{"compound": "gas-phase dissociation GeEtCl3⁺ → GeCl3 + C2H5⁺", "method": "ωB97M-V//ωB97X-D3(BJ)", "remark": "not checked against measurements", "0 K dissociation energy [eV]": 1.09}
{"compound": "amorphous In2O3 (a-In2O3)", "system": "O atom (bonded to 3 In; 3.95 Å from the defect) (the lower in coupling of 2 such) at interstitial H (charge +1; as a hydroxyl; nearest metals In at 2.6 Å, In at 2.6 Å, In at 2.7 Å, In at 3.1 Å and In at 3.3 Å)", "method": "HSE06 on r²SCAN geometries", "remark": "such values missed their lab check; a learned potential made the glass; the sign means little, as η is near 1", "C_Q(¹⁷O) [MHz]": -3.11}
{"compound": "the aqueous cleavage of the Si-Si bond of SiH(SiH3)(OH)-SiH3 (a cluster model of silicon) by H3PO4", "system": "3 further explicit waters, etchant at 1 mol/L, direct path with no adduct", "method": "r²SCAN-D4/SMD//B3LYP-D4", "remark": "this method missed its lab check", "Gibbs free energy barrier at 25 °C (largest rise from the reactants or any preceding minimum) [kJ mol⁻¹]": 106.4, "log10 of the pseudo-first-order Eyring rate constant per bond in s⁻¹ at 25 °C and 1 mol/L etchant": -5.8}
{"compound": "the reaction RuF5* + AlH2* → RuF4* + AlH2F* on Ru(0001)", "method": "harmonic transition-state theory on rev-vdW-DF2", "remark": "this method missed its lab check on barriers; further bonds break past the saddle", "common logarithm of the rate constant of the forward reaction in s⁻¹ per site, at 200 °C and unit coverages": 11.9, "common logarithm of the rate constant of the forward reaction in s⁻¹ per site, at 300 °C and unit coverages": 11.9, "common logarithm of the rate constant of the forward reaction in s⁻¹ per site, at 400 °C and unit coverages": 11.9, "log10 of the backward rate constant in site⁻¹ s⁻¹ at 300 °C and unit coverages": -7.8}
{"compound": "clean (111) facet of Cu", "system": "reaction Hf(NMe2)4 → Hf(NMe2)3* + NMe2* (Hf(NMe2)4 = tetrakis(dimethylamido)hafnium) at a full inhibitor layer of 1,3-dimethylimidazol-2-ylidene (bound by IMe → C5H7N2* + ½ H2; 3.4 per nm²), less one molecule per cell,, 1.48 nm² periodic slab model", "method": "r²SCAN+rVV10", "remark": "the inhibitors move aside, over an unknown barrier", "Hf–N distance between the reacting atoms in the transition state [angstrom]": 2.77, "N–Cu distance between the reacting atoms in the transition state [angstrom]": 2.12}
{"compound": "AlMe2Cl adsorbed on bare Ge(111), with adatoms and rest atoms (2×2)", "system": "adsorbed as the whole molecule, 0.60 per square nanometre", "method": "r²SCAN+rVV10", "remark": "this method missed its lab check; counts from the monomer, though the vapour can be largely dimers", "Ead (negative values indicate attraction to the surface) [eV]": -1.14}
{"compound": "amorphous Al2O3 on amorphous InGaZnO4", "system": "O atom (bonded to 3 Al at 1.77 to 2.00 Å; 2.2 Å from the defect's centre; 5.4 Å into the amorphous Al2O3 from the interface) at an O vacancy (charge +2; 5.1 Å into the amorphous Al2O3 from the interface) in a stack", "method": "HSE06 ΔSCF", "remark": "atoms' shifts narrowly missed their lab check; one small model of the interface; includes a wider rearrangement of the stack", "change in the same atom's O 1s binding energy on introducing the defect [eV]": 1.07}
{"compound": "Σ75 (7-51)[11-2] symmetric tilt grain boundary in fluorite NiSi2", "method": "RPBE", "remark": "not checked against measurements; a lower structure may exist; may depend on the cell's size", "σGB (grain boundary energy) [J/m²]": 0.798}
{"compound": "conversion of the SiCl2OC(CH3)(CHC(CH3)(O)) adsorbate to acetylacetonate and SiCl2 adspecies at the Si-terminated (011) surface of the MnP-type phase of RhSi (unit cell with b < a < c)", "system": "acac: acetylacetonate", "method": "optB88-vdW//rev-vdW-DF2", "remark": "the same calculation in rev-vdW-DF2 missed its lab check; the saddle has no imaginary mode on a rigid slab", "energy barrier for the surface reaction from the adsorbed initial state [eV]": 0.96}
{"compound": "clean (110) facet of W", "system": "SiH2I2 adsorbed on a full inhibitor layer of (dimethylamino)trimethylsilane (bound by SiMe3(NMe2) → SiC5H14N* + ½ H2; 2.0 per nm²), 1.48 nm² supercell, gas pressure 10 Pa", "method": "transition-state theory on rev-vdW-DF2//r²SCAN+rVV10", "remark": "not checked against measurements; with estimated vibrations", "common logarithm of the fraction of sites occupied by the intact molecule at equilibrium at 400 °C, disregarding reactions": -10.9}
{"compound": "amorphous In-Ga-Zn oxide (In:Ga:Zn = 1:1:2)", "system": "O atom (bonded to 2 In and 2 Zn; 3.09 Å from the defect) at an O vacancy (charge 0; the missing O was bonded to 1 In and 3 Zn; nearest metals In at 1.6 Å, Zn at 1.8 Å, Zn at 2.3 Å, Zn at 2.4 Å and Ga at 3.6 Å)", "method": "r2SCAN meta-GGA", "remark": "such values missed their lab check; a learned potential made the glass", "C_Q(¹⁷O) [MHz]": -2.92, "EFG asymmetry parameter η": 0.80}
{"compound": "gaseous MeC≡CMe", "system": "name: 2-butyne", "method": "r²SCAN-D4//ωB97X-D3(BJ)", "adiabatic IP [eV]": 8.98}
{"compound": "vapor-phase SiCl2 insertion into a bond of InCl3 producing In(SiCl3)Cl2", "method": "PW6B95-D3(BJ)//ωB97X-D3(BJ)", "enthalpy of reaction at 298 K [kJ mol⁻¹]": -163.3}
{"compound": "In0.5Ga0.5P(001)-(2×2):H, with the reaction site excluded from the H coverage", "system": "reaction CH3* → CH3(g) (desorption of a radical) at a surface P atom, one H on each dimer, a neighbouring P bears H, 1.28 nm² cell", "method": "r²SCAN+rVV10", "remark": "one random arrangement of the alloy", "length of the P-C bond before it breaks [Å]": 1.84}
{"compound": "V_O + NH complex near the a-SiO2/a-InGaZnO4 interface", "system": "z = 5.6 Å into amorphous SiO2, with z = 0 at interface 1", "method": "r2SCAN meta-GGA", "remark": "one site in one model; this method missed its lab check", "N–H interatomic distance, q = +1 [angstrom]": 1.020, "N-H stretch harmonic vibrational frequency in the +1 charge state [cm-1]": 3487, "anharmonic nitrogen-hydrogen stretching wavenumber, charge +1 [cm-1]": 3348, "harmonic N-D stretch wavenumber at charge state +1 [cm-1]": 2548, "N-D stretch frequency including anharmonicity, defect charge +1 [cm-1]": 2473}
{"compound": "Co on W's site beside an adatom of H in free-standing monolayer 2H-WS2", "method": "rev-vdW-DF2", "remark": "such values missed their lab check", "donor level (+/0) above Ev [eV]": 0.34, "donor level (+/0) below Ec [eV]": 1.53, "ε(+1/0) vs. vacuum [eV]": -5.59, "acceptor level (0/-) above Ev [eV]": 1.29, "acceptor level (0/-) below Ec [eV]": 0.57, "ε(0/-1) vs. vacuum [eV]": -4.64}